Calculated properties

Q: What does DFT-r2SCAN give for zirconium substituting for indium paired with the oxygen self-interstitial in bixbyite diindium trioxide [Ia-3] (charge +1, C1 symmetry, local vibrational mode: the highest of 2, mainly a stretch of O-O) (remark: its lab check passed, but had no case like this)?
A: The harmonic frequency is 918 cm⁻¹, the harmonic vibrational frequency with ¹⁸O substituted for ¹⁶O at the defect O atom is 894 cm⁻¹ and the ω_harm (¹⁶O → ¹⁸O at an O 1.47 Å from the defect O) is 893 cm⁻¹.

Task: estimate the r²SCAN+rVV10 result for a C atom (in C5H8O2; bonded to H and 2 C) of reacted acetylacetone (enol) (turned into C6H11O2 (with CH3 from the slab, on Si)) on low-cristobalite SiO2(101) with surface Si–CH3 species at an areal density of 4.9 nm⁻² (coverage 0.61 × 10¹⁴ cm⁻²) (remark: other products may be lower).
Answer: carbon–hydrogen bond length 1.08 Å, lower end of the C–C bond-length range 1.34 Å, length of the longest carbon–carbon bond 1.50 Å and height above the topmost non-hydrogen atom of the adsorbate-free surface 1.0 Å